DFT results

ordered Hf0.5Zr2.5CN2 (Pm, No. 6)
functional: optB88-vdW
remark: doubtful: it includes the strain energy of another functional's geometry
mixing enthalpy with respect to P21/m Hf3CN2 and P21/m Zr3CN2: 0.038 meV atom⁻¹